First-principles data

- B6Ni12Sr (R-3m, #166): r2SCAN states at the Fermi level per eV per atom of its element (Sr 4d) 0.17, states at the Fermi level per eV per atom of its element (Ni 3d) 0.53, states at the Fermi level per eV per atom of its element (B 2p) 0.27
- Sb6Y5Zr (C2/m, #12): r²SCAN+rVV10 states at the Fermi level per eV per atom of its element (Y 4d) 0.26, states at the Fermi level per eV per atom of its element (Zr 4d) 0.72, states at the Fermi level per eV per atom of its element (Sb 5s) 0.002, states at the Fermi level per eV per atom of its element (Sb 5p) 0.084
- BiLaSe (I4/mmm, #139): r²SCAN+rVV10 states at the Fermi level per eV per atom of its element (La 5d) 0.090, states at the Fermi level per eV per atom of its element (La 4f) 0.011, states at the Fermi level per eV per atom of its element (Bi 6s) 0.016, states at the Fermi level per eV per atom of its element (Bi 6p) 0.12, states at the Fermi level per eV per atom of its element (Se 4p) 0.008
- CsCl-type cobalt aluminide: r2SCAN states at the Fermi level per eV per atom of its element (Co 3d) 0.24, states at the Fermi level per eV per atom of its element (Al 3p) 0.080